CH3CH2CH3 adsorbate on Rh(211) by detailed balance with unit sticking on rev-vdW-DF2 (remark: this method missed its lab check on binding energies) => log₁₀ of the desorption rate coefficient in s⁻¹ at 200 °C 10.4, log₁₀ of the desorption rate coefficient in s⁻¹ at 300 °C 11.3, log₁₀ of the desorption rate coefficient in s⁻¹ at 400 °C 11.8
cyclo[CH2CH2CH2CH2CH2CH2] adsorbed on Mo/N-terminated β-Mo2N(001) by detailed balance with unit sticking on r2SCAN+rVV10//rev-vdW-DF2 (remark: the same calculation in rev-vdW-DF2 missed its lab check on binding energies) => log₁₀ of the desorption rate coefficient in s⁻¹ at 200 °C 6.8, log₁₀ of the desorption rate coefficient in s⁻¹ at 300 °C 8.3, log₁₀ of the desorption rate coefficient in s⁻¹ at 400 °C 9.2
WO2 on Si-terminated tetragonal WSi2(112) by detailed balance with unit sticking on optB88-vdW//rev-vdW-DF2 (remark: the same calculation in rev-vdW-DF2 missed its lab check on binding energies; the surface itself rearranges) => log₁₀ of the desorption rate coefficient in s⁻¹ at 200 °C -42.9, log₁₀ of the desorption rate coefficient in s⁻¹ at 300 °C -32.3, log₁₀ of the desorption rate coefficient in s⁻¹ at 400 °C -24.9
cyclo[C(CH3)CH2CH2CH2CH] adsorbed on Pt(111) by detailed balance with unit sticking on r2SCAN+rVV10//rev-vdW-DF2 (remark: the same calculation in rev-vdW-DF2 missed its lab check on binding energies) => log₁₀ of the desorption rate coefficient in s⁻¹ at 200 °C -1.9, log₁₀ of the desorption rate coefficient in s⁻¹ at 300 °C 1.6, log₁₀ of the desorption rate coefficient in s⁻¹ at 400 °C 4.1